Q: What does r2SCAN meta-GGA give for LaRhIrAs2 [P4/nmm, No. 129]?
A: The lanthanum electric field gradient (Vzz) is 0.21 ×10²¹ V/m², the quadrupole asymmetry parameter for lanthanum is 0.00, the magnitude of CQ(La) is 1.06 MHz, the highest nuclear quadrupole resonance frequency of lanthanum is 0.228 MHz, the rhodium electric field gradient (Vzz) is -3.97 ×10²¹ V/m² and the quadrupole asymmetry parameter for rhodium is 0.00.

Q: What does r2SCAN meta-GGA give for BaLa2ScO5 [Immm, No. 71]?
A: The incompressibility is 123 GPa.

Task: estimate the r2SCAN meta-GGA result for CuMn10N8 [C2/m, No. 12].
Answer: mean Bader charge on copper atoms 0.46 e, mean Bader charge on manganese atoms 1.21 e and mean Bader charge on nitrogen atoms -1.57 e

Q: What does r2SCAN meta-GGA give for Y3Ag4Sn4 [Immm]?
A: The average volume per atom is 23.2 A^3/atom.

Task: estimate the r2SCAN shifted to the HSE06 gap + spin-orbit coupling result for PaCu4Ag [F-43m, No. 216].
Answer: static index of refraction (electronic only) 6.08, high-frequency relative permittivity 36.9, n at 589 nm 4.07, direct absorption onset at α = 1 μm⁻¹ 0.61 eV, calculated offset of the absorption onset above the band gap 0.25 eV and direct absorption onset at α = 10 μm⁻¹ 0.81 eV

Q: What does r2SCAN+rVV10 give for Ba2SnS4 [Ama2, No. 40]?
A: The calculated minimum vertical gap between the valence and conduction bands is 2.96 eV and the calculated Eg^SOC is 2.94 eV.

Task: estimate the r2SCAN+rVV10 result for C12H11N3O2 [P-1, No. 2].
Answer: electron band mass 6.90 m_e

Q: What does r2SCAN meta-GGA give for ScNi2Zn [Fm-3m]?
A: The bare conduction-electron plasma energy Ep is 6.15 eV, the lowest-energy plasmon is 6.41 eV, the plasmonic figure of merit −ε′/ε″ at 633 nm is 0.32, the fraction of incident sunlight absorbed by an opaque specimen is 37 %, the visible light transmission (VLT) through a 10 nm film is 33 % and the average imaginary part of the interband relative permittivity (800–2500 nm) is 19.

Q: What does r2SCAN meta-GGA give for CaAlGe [P63/mmc, No. 194] (remark: metallic, and in good metals electrons carry most of the heat)?
A: The Pugh's ductility index (B/G) is 1.37, the longitudinal sound velocity is 5.57 km/s, the transverse speed of sound is 3.39 km/s, the mean sound velocity vm is 3.74 km/s, the Debye temperature is 395 K and the theoretical minimum κL is 0.86 W/m-K.

Task: estimate the r2SCAN shifted to the HSE06 gap result for LiTl3Zr3S8 [R-3m].
Answer: static index of refraction (electronic only) 2.86, high-frequency relative permittivity 8.18, n at 589 nm 3.16, optical birefringence (λ → ∞) 0.015, birefringence (λ = 589 nm) 0.277 and direct absorption onset at α = 1 μm⁻¹ 1.66 eV

Q: What does r2SCAN+rVV10 give for C16H13NO2S [Cc, No. 9]?
A: The electron occupation of the 2p subshell per carbon atom is 2.7, the occupied C 2p band centre relative to the VBM is -5.53 eV, the electron occupation of the 1s subshell per hydrogen atom is 0.6, the occupied H 1s band centre relative to the VBM is -6.02 eV, the electron occupation of the 2p subshell per oxygen atom is 4.3 and the occupied O 2p band centre relative to the VBM is -5.56 eV.

Q: What does r2SCAN meta-GGA give for MgAg3Al [P21/c, No. 14]?
A: The Drude plasma frequency is 5.88 eV, the vF,rms is 8.84 ×10⁵ m/s, the resistivity–mean free path product (ρλ) is 13.4 ×10⁻¹⁶ Ω m², the lowest free-carrier plasma energy is 5.33 eV, the ħω_p (max) is 6.32 eV and the resistivity–mean free path product along the best axis is 12.2 ×10⁻¹⁶ Ω m².

Task: estimate the r2SCAN meta-GGA result for BiScO4 [P2/c, No. 13].
Answer: magnitude of CQ(Sc) 9.64 MHz and highest nuclear quadrupole resonance frequency of scandium 2.02 MHz

Q: What does r2SCAN meta-GGA give for CaMg2Ge2 [P4/nmm, No. 129]?
A: The volume-specific absorption cross-section σ_abs/V of a small sphere in H₂O (400–700 nm) is 9.6 μm²/μm³ and the volume-specific absorption cross-section σ_abs/V of a small sphere in H₂O (700–1350 nm) is 10 μm²/μm³.

Task: estimate the r2SCAN+rVV10 result for Ba2GaSb2 [Ibam, No. 72].
Answer: 11 component of the elastic stiffness tensor in Voigt notation 70.8 GPa, 12 component of the elastic stiffness tensor in Voigt notation 19.0 GPa, 13 component of the elastic stiffness tensor in Voigt notation 15.4 GPa, 22 component of the elastic stiffness tensor in Voigt notation 76.2 GPa, 23 component of the elastic stiffness tensor in Voigt notation 9.3 GPa and 33 component of the elastic stiffness tensor in Voigt notation 79.2 GPa

Task: estimate the r2SCAN + spin-orbit coupling result for Ba2Cd2O2SeS [P3m1, No. 156].
Answer: valence-band spin-splitting energy 0.00 meV, spin splitting of the conduction band 0.00 meV and spin-splitting parameter α of the conduction band 0.09 eV Å

Task: estimate the r2SCAN meta-GGA result for Ba2Ag3Sn5 [P-4m2, No. 115].
Answer: electron occupation of the 5p subshell per barium atom 6.0, occupied Ba 5p band center relative to the Fermi level -14.34 eV, electron occupation of the 4d subshell per silver atom 9.9, occupied Ag 4d band center relative to the Fermi level -4.98 eV, electron occupation of the 5s subshell per tin atom 1.6 and occupied Sn 5s band center relative to the Fermi level -7.25 eV

Task: estimate the GW (G0W0 from r2SCAN) result for Sr2MgSb2 [Cmc21, No. 36].
Answer: calculated minimum vertical gap between the valence and conduction bands 2.01 eV, quasiparticle weight at the valence band maximum 0.77, Z_CBM 0.78, calculated Eg^SOC 1.62 eV and calculated spin-orbit-corrected direct band-gap energy 1.90 eV

Task: estimate the r2SCAN meta-GGA result for Nb3Mn2Co7 [R-3m].
Answer: shortest Co–Co bond length 2.34 Å, nearest-neighbour bond length d(Mn–Co) 2.45 Å, nearest-neighbour bond length d(Nb–Co) 2.75 Å and nearest-neighbour bond length d(Nb–Mn) 2.78 Å

Q: What does r2SCAN+rVV10 give for TlCeMgS3 [Pnma, No. 62]?
A: The average volume per atom is 24.7 A^3/atom.

Q: What does r2SCAN meta-GGA give for CaPdCuAl [R3m, No. 160]?
A: The mean Bader basin volume V_Bader of Ca is 15.1 Å^3, the mean Bader basin volume V_Bader of Pd is 30.4 Å^3, the mean Bader basin volume V_Bader of Cu is 22.0 Å^3 and the mean Bader basin volume V_Bader of Al is 12.4 Å^3.

Task: estimate the r2SCAN meta-GGA result for Li3Si9B36C [R3m, No. 160].
Answer: perceptual lightness L* 48, a* value 2, b* (CIELAB color) -8 and CIELAB chroma C* 8

Task: estimate the r2SCAN meta-GGA result for CaPdZn2 [Cmcm, No. 63].
Answer: interband ε2 at 3 eV 6.6 and interband ε2 at 5 eV 3.1

Task: estimate the r2SCAN meta-GGA result for RhIrAl2 [Fm-3m, No. 225].
Answer: mean Bader basin volume V_Bader of Rh 19.6 Å^3, mean Bader basin volume V_Bader of Ir 24.7 Å^3 and mean Bader basin volume V_Bader of Al 4.5 Å^3

Q: What does r2SCAN meta-GGA give for Sr2YPd4Sn3 [P-4m2]?
A: The bare conduction-electron plasma energy Ep is 3.37 eV, the minimum unscreened ħω_p over polarizations is 2.08 eV, the lowest-energy plasmon is 12.01 eV, the plasmonic figure of merit −ε′/ε″ at 633 nm is 0.56, the fraction of incident sunlight absorbed by an opaque specimen is 42 % and the visible light transmission (VLT) through a 10 nm film is 45 %.

Task: estimate the r2SCAN meta-GGA result for Y8GeSi3Se4 [R-3m].
Answer: electronic density of states at the Fermi level N(EF) 0.14 per eV per atom

Task: estimate the r2SCAN meta-GGA result for LuZnSn2 [P4/nmm, No. 129].
Answer: optical dielectric constant (real part, 633 nm) 4.7 and imaginary part of the relative permittivity at 633 nm 26

Q: What does r2SCAN+U give for Pu3HfO7 [Cmcm, No. 63]?
A: The electron occupation of the 6d subshell per plutonium atom is 1.2, the occupied Pu 6d band centre relative to the VBM is -5.02 eV, the electron occupation of the 5f subshell per plutonium atom is 5.0, the occupied Pu 5f band centre relative to the VBM is -1.56 eV, the electron occupation of the 5d subshell per hafnium atom is 1.7 and the occupied Hf 5d band centre relative to the VBM is -5.39 eV.

Q: What does r2SCAN meta-GGA give for Sr2MgPt4In3 [P-4m2, No. 115]?
A: The average volume per atom is 23.1 A^3/atom.

Q: What does r2SCAN meta-GGA give for Hf4C2Te [R-3m, No. 166]?
A: The ρ_calc is 12 g/cm³.

Task: estimate the r2SCAN meta-GGA result for Y2PdZn [P4/mmm, No. 123].
Answer: average volume per atom 21.9 A^3/atom

Task: estimate the r2SCAN meta-GGA result for SrZnGa [C2/m, No. 12].
Answer: shortest Ga–Ga bond length 2.65 Å, nearest-neighbour bond length d(Zn–Ga) 2.66 Å and nearest-neighbour bond length d(Sr–Zn) 3.18 Å